DFT results

According to HSE06, interstitial Mo in wurtzite GaN (P63mc) (charge +2, spin 1, about Cs symmetry, nucleus: Ga with 4 N at 1.93 to 1.96 Å, 3.88 Å from the atom with the most spin) (remark: the isotropic part lacks core polarization) has a principal value of A(⁶⁹Ga) closest to zero of 27.0 MHz, a gallium-69 hyperfine parameter along the principal axis of second-strongest coupling of 28.4 MHz and a gallium-69 hyperfine parameter along the principal axis of strongest coupling of 34.3 MHz.